Relaxed structures from a DFT study of the gas-phase ligand exchange SiH2I2 + Al(N(CH3)2)3 → SiH2IN(CH3)2 + Al(N(CH3)2)2I

They can include metastable forms and fragments. Learned potentials proposed many of the starting structures.

The products' complex (1 Al, 6 C, 20 H, 2 I, 3 N and 1 Si atoms, singlet), relaxed in ωB97X-D3(BJ):
33
pbc="F F F"
I 3.648 0.812 2.537
Si 1.226 0.159 1.886
H 0.634 1.16 2.789
H 1.554 -1.251 2.172
I -1.702 2.794 0.248
Al -0.634 0.579 -0.163
C -1.601 -0.178 2.497
H -2.619 -0.518 2.246
H -1.285 -0.684 3.427
H -1.635 0.903 2.68
N -0.665 -0.484 1.405
C -0.68 -1.934 1.145
H -0.282 -2.488 2.012
H -0.068 -2.183 0.267
H -1.706 -2.286 0.952
C 1.841 2.122 -0.046
H 1.566 2.482 -1.049
H 1.407 2.799 0.699
H 2.933 2.123 0.064
N 1.305 0.751 0.141
C 2.087 -0.201 -0.692
H 1.652 -1.206 -0.636
H 3.129 -0.232 -0.339
H 2.063 0.122 -1.742
C -0.544 0.42 -2.943
H -1.364 0.966 -3.45
H 0.25 1.159 -2.741
H -0.135 -0.312 -3.668
N -0.985 -0.223 -1.719
C -2.11 -1.106 -1.947
H -2.964 -0.582 -2.423
H -1.838 -1.953 -2.607
H -2.478 -1.532 -1.002
